First-principles data

Q: What does HSE06 hybrid DFT give for a neutral V(Ba) center (site 1 of 2) in trigonal barium lanthanum tin oxide (Ba3LaSn2O9) (P-3m1, no. 164) (vs. pure elements, 30 atoms/cell) (remark: doubtful: it includes the strain energy of another functional's geometry)?
A: The energy of formation is 10.94 eV.

Q: What does HSE06 hybrid DFT give for a Re(Mo) center in monoclinic vanadium molybdenum antimonide (VMoSb4) (Cm, no. 8) (site fraction 1/6)?
A: The substitution energy E_sub is 0.92 eV.